1. tetragonal Fe2VGa (space group P4/mmm, no. 123): DFT (r2SCAN) reflectance (450 nm) 57 %, reflectance (550 nm) 56 %, reflectance (633 nm) 59 %, reflectance (650 nm) 59 %
2. Sc4CNS2 (space group P2/m): DFT (r2SCAN) states at the Fermi level 0.24 per eV per atom
3. tetragonal La2Ir4InSi3 (space group P-4m2, no. 115): DFT (r2SCAN) electrons per atom (filled shells, La 5d) 2.1, band centre from the Fermi level (filled shells, La 5d) -3.00 eV, electrons per atom (filled shells, La 4f) 0.2, band centre from the Fermi level (filled shells, La 4f) -2.09 eV, electrons per atom (filled shells, Ir 5d) 8.1, band centre from the Fermi level (filled shells, Ir 5d) -3.08 eV
4. tetragonal Ca2Cu6Sb5 (space group I4/mmm, no. 139), 121Sb Mössbauer effect: DFT (r2SCAN) mean isomer shift against InSb 1.19 mm/s
5. triclinic NH4AmHP3O10 (space group P-1, no. 2): r²SCAN+rVV10 electrons per atom (filled shells, N 2p) 4.2, band centre from the valence band top (filled shells, N 2p) -8.71 eV, electrons per atom (filled shells, H 1s) 0.4, band centre from the valence band top (filled shells, H 1s) -8.83 eV, electrons per atom (filled shells, Am 6d) 1.1, band centre from the valence band top (filled shells, Am 6d) -5.45 eV
6. tetragonal LaCoRh2B (space group P4/mmm, no. 123): DFT (r2SCAN) mean Bader charge (La) 1.42 e, mean Bader charge (Co) 0.01 e, mean Bader charge (Rh) -0.56 e, mean Bader charge (B) -0.32 e
7. BaBi (space group C2/m): r²SCAN+rVV10 mean Bader basin volume (Ba) 31.1 Å³, mean Bader basin volume (Bi) 52.0 Å³
8. Sm2NiMnO6 (space group P21/c): r²SCAN+U mean spins with what they induce (Ni) 2 μB, mean spins with what they induce (Mn) 3 μB
9. tetragonal FeNi2RhN (space group P4/mmm, no. 123): DFT (r2SCAN) formation energy -0.05 eV/atom
10. monoclinic lanthanum orthotellurate (space group P2_1/c, no. 14): DFT (r2SCAN) energy above hull 41 meV/atom, cohesive energy 5.72 eV/atom, density 6.01 g/cm³, formation energy with spin-orbit coupling -2.693 eV/atom
11. tetragonal Li5Pt2H9 (space group I4/mcm, no. 140): DFT (r2SCAN) mean Bader charge (Li) 0.89 e, mean Bader charge (Pt) -0.60 e, mean Bader charge (H) -0.36 e
12. cubic MnRu (space group Pm-3m, no. 221): DFT (r2SCAN) mean Bader charge (Mn) 0.70 e, mean Bader charge (Ru) -0.70 e
13. monoclinic Tl4SClF (space group P2_1/m, no. 11): r²SCAN+rVV10 formation energy -1.00 eV/atom
14. PuBr3-type americium tribromide: r²SCAN+rVV10 net magnetic moment 1.50 μB/atom
15. monoclinic Rb3CeF6 (space group P2_1/c, no. 14): r²SCAN+U volume 22.0 Å³/atom
16. tetragonal CaIr2GeSi (space group I4mm, no. 107): DFT (r2SCAN) calculated band gap with spin-orbit coupling 0.00 eV
17. tetragonal BiCoPa2O8 (space group I-4, no. 82): r²SCAN+U volume 13.1 Å³/atom
18. rhombohedral Ba6IrPt (space group R-3, no. 148): DFT (r2SCAN) shear modulus 8.4 GPa, Young's modulus 21.3 GPa, Poisson ratio 0.26, density 5.15 g/cm³, hydrostatic bulk modulus 14.6 GPa, universal anisotropy index 0.54
19. monoclinic K3Ba2NpSe6 (space group C2/m, no. 12): r²SCAN+rVV10 band centre from the valence band top (filled shells, Np 5f) -0.93 eV, electrons per atom (filled shells, Se 4p) 5.0, band centre from the valence band top (filled shells, Se 4p) -1.28 eV
20. C14 CeOs2 (space group P6_3/mmc, no. 194): DFT (r2SCAN) formation energy -0.24 eV/atom
21. tetragonal Ba2Rh2SnSi (space group P4mm, no. 99): r²SCAN+rVV10 shear modulus 19.4 GPa, Young's modulus 48.0 GPa, Poisson ratio 0.24, density 5.89 g/cm³, hydrostatic bulk modulus 24.6 GPa, universal anisotropy index 3.3
22. cubic MgPd3 (space group Fm-3m, no. 225): DFT (r2SCAN) plasma frequency 2.41 eV, rms Fermi velocity 3.81 ×10⁵ m/s, resistivity times mean free path 38.1 ×10⁻¹⁶ Ω m²
23. tetragonal Na2NiNpO6 (space group I4/mmm, no. 139): r²SCAN+U mean spins with what they induce (Ni) 1 μB
24. full-Heusler Fe2TaAl: DFT (r2SCAN) volume 12.6 Å³/atom
25. CaV4O4(PO4)4 (space group P-1): hybrid DFT (HSE06) sizes of the largest moments within atomic spheres (V) 0.73 μB
26. tetragonal W8Mn (space group I4/mmm, no. 139): DFT (r2SCAN) width of hyperbolic range 0.00 eV, mean interband ε2 from 800 to 2500 nm 51
27. tetragonal Ni2CoSi (space group P4/mmm, no. 123): DFT (r2SCAN) (remark: metallic, and in good metals electrons carry most of the heat) bulk over shear modulus 1.81, longitudinal sound speed 7.03 km/s, transverse sound speed 3.97 km/s, mean sound speed 4.41 km/s, Debye temperature 601 K, minimum lattice thermal conductivity 1.7 W/(m K)
28. monoclinic Sr2P2Se6 (space group P2_1/c, no. 14): r²SCAN+rVV10 shifted to the HSE06 gap refractive index at 589 nm (along b) 2.55, refractive index at 589 nm (perpendicular to the bc plane) 2.60, refractive index at 589 nm (along c) 2.65
29. tetragonal Sc3NbRu4 (space group I4/mmm, no. 139): DFT (r2SCAN) volume 16.1 Å³/atom
30. monoclinic AcNiF6 (space group C2/m, no. 12): hybrid DFT (HSE06) calculated least direct gap 2.82 eV, calculated band gap with spin-orbit coupling 2.66 eV
31. CsCuScS3 (space group Cmcm): DFT (r2SCAN) band centre from the Fermi level (filled shells, S 3p) -2.39 eV
32. orthorhombic C4H3KO4 (space group Pbcm, no. 57): hybrid DFT (HSE06) calculated least direct gap 4.80 eV, calculated band gap with spin-orbit coupling 4.72 eV